First-principles data

the gas-phase silylation Hf(N(CH3)2)3Cp + SiH4 → Hf(N(CH3)2)2(SiH3)Cp + HN(CH3)2; PW6B95-D3(BJ)//ωB97X-D3(BJ) (remark: not checked against measurements); enthalpy of activation at 298 K (singlet pathway, from separated reactants): 109.5 kJ mol⁻¹
hydroxylated (101) face of α-cristobalite SiO<sub>2</sub> with 4.9 OH nm⁻² present as single silanols, band of the rock of CH3 bonded to In (the lower in wavenumber of 2 such; 2 modes per cell) at the reacting site after the step Hf-O-H* + InMe3 → Hf-O-InMe2* + CH4 (earlier: HfCl4 binds at O-H and loses Cl as HCl, then H2O replaces the grafted group's Cl with OH, releasing HCl (three times)), in-plane cell area of 1.6 nm²; r2SCAN+rVV10 (remark: such values missed their lab check in r2SCAN+rVV10; the product may have lower forms; less sure, as it couples to atoms that were held); position of the band's lowest-lying mode in the harmonic approximation: 670 1/cm; max. harmonic freq. in the band: 692 1/cm
amorphous In-Zn-O with In:Zn = 5:1, O atom (bonded to 2 In and 2 Zn at 1.97 to 2.16 Å), non-defective cell, melt-quench realization 4; HSE06 on r2SCAN geometries (remark: such values missed their lab check; a learned potential made the glass); NQCC C_Q for ¹⁷O: -1.51 MHz
Ir(111) surface with a 1/4 ML (2×2) oxygen overlayer in fcc hollow sites, C atom (bonded to O and Co, and to 3 Ir of the surface) of intact adsorbed Co(CO)3(NO), at a coverage of 0.98/nm²; r2SCAN on r2SCAN+rVV10 geometries (remark: partly dissociated, with a bond stretched by over 18%; at best metastable, as a reacted form is lower); net Bader charge of the carbon atom in the ground state: 0.60 e; final-state partial charge on C from Bader analysis, including the charge of the core hole: -0.12 e; number of electrons gained by the adsorbate on core-hole formation from Bader analysis, which overestimates the charge transfer: 1.12
SiH(NMe2)3 adsorbed on aminated monoclinic HfO2(001), with 3.8 bridging NH2 and 3.8 bridging OH per nm², molecular adsorbate, areal density 0.95 nm⁻²; r2SCAN+rVV10 (remark: the surface is metastable, as it has a lower form); adsorption-induced deformation energy of the surface: 0.04 eV; molecular deformation energy on adsorption: 0.04 eV; interaction energy (E<sub>int</sub>) of the distorted fragments, adsorbate and surface: -0.96 eV; ΔE<sub>c</sub>,nl on adsorption (nonlocal dispersion term): -0.63 eV
3-atom Pt cluster on β-Si<sub>3</sub>N<sub>4</sub>(10-10) with 4.5 NH<sub>2</sub> and 4.5 NH per nm², putative global minimum, unreacted with the surface; r2SCAN+rVV10 (remark: this method missed its lab check; an atom lies within the surface; may include a change of the surface itself); island binding energy per atom with respect to well-separated adatoms (> 0 if bound): 1.23 eV; single-atom removal energy, referenced to an isolated adatom on the surface: 2.37 eV
H-Ge(100) surface (2×1, 1 H on each dimer atom), etch step (*Ge)2(*GeH)Ge(OH) + H2O(g) + NH3(g) → (*Ge)(*GeH)Ge(OH)2 + *GeH + NH3(g) (H2O breaking the Ge-Ge back bond, with NH3 as the proton's relay), simulation cell of 1.28 nm²; HSE06-D3(BJ)//r2SCAN+rVV10 (remark: its k-points omit Γ, so the gap may be too wide); theoretical electronic band gap of the thin slab prior to the step, with surface states included: 1.75 eV; slab valence band maximum (VBM) including surface states, relative to vacuum, before reaction: -5.12 eV; position of the slab's lowest empty level prior to reaction, with the vacuum level set to zero: -3.37 eV; theoretical energy gap E<sub>g</sub> of the thin slab with its surface states at the transition state: 1.67 eV; theoretical E<sub>LUMO</sub> − E<sub>HOMO</sub> of the reacted thin slab (surface states counted, any gas product removed): 1.77 eV; E<sub>HOMO</sub> − E<sub>vac</sub> of the slab (after the step, any gaseous product desorbed): -5.29 eV
wurtzite GaN (P63mc), Ca on Ga's site next to Sc on Ga's site, charge 0, spin 1/2, about C1 symmetry, nucleus: Sc with 4 N at 2.01 to 2.08 Å, part of the defect, 4.9 Å from the atom with the most spin; hybrid DFT (HSE06); net unpaired spin inside the atomic Voronoi polyhedron: 0.000 electrons